* Nb [Im-3m], P on Nb's site at the top of the slip by 1/2[1-11] on (110): RPBE on r2SCAN geometries (remark: not checked against measurements) segregation energy (on the site nearest the fault plane, negative if bound) -0.470 eV
* antiperovskite Ni3CdN, r2SCAN-relaxed structure: r2SCAN with spin–orbit coupling + Boltzmann transport with a constant mean free path (remark: not checked against measurements) transverse orbital magnetoresistance Δρ/ρ (averaged over three axes, with field times mean free path at 100 T nm) 1.0 %, transverse orbital magnetoresistance Δρ/ρ (averaged over three axes, with field times mean free path at 1000 T nm) 28 %, longitudinal orbital magnetoresistance Δρ/ρ (averaged over three axes, with field times mean free path at 100 T nm) 0.36 %, longitudinal orbital magnetoresistance Δρ/ρ (averaged over three axes, with field times mean free path at 1000 T nm) 6.6 %
* α-quartz silica, H-B pair (H_i–B_Si), charge -1, spin 1/2, about C1 symmetry, nucleus: O with 1 B at 1.47 Å and 1 Si at 1.58 Å, 2.35 Å from the atom with the most spin: HSE06 (remark: this charge is never the stable one) net p spin on the atom (in its PAW sphere) 0.027 electrons
* amorphous 10:1:1 indium-gallium-zinc oxide, In atom (neighbours O at 2.10, 2.10, 2.12, 2.18 and 2.25 Å; H at 2.44 Å; nearest metal Ga at 3.25 Å; 2.44 Å from the defect) at interstitial H (charge 0; as H on metal; nearest metals Zn at 1.8 Å, In at 2.4 Å, Ga at 2.7 Å, In at 3.0 Å and Ga at 3.1 Å): LAK on r2SCAN geometries (remark: a learned potential made the glass; this form is never the stable one in HSE06) net s spin on the atom (in its PAW sphere) -0.004 electrons, net p spin on the atom (in its PAW sphere) -0.005 electrons, net d spin on the atom (in its PAW sphere) 0.002 electrons